Compound; Symmetry; Case; Theory; Calculated band gap [eV]; experimental value
rutile O2Sn; P42/mnm, tetragonal; Imma symmetry before relaxation; PBE0@PBE; 3.47; band gap = 3.6 eV (tetragonal)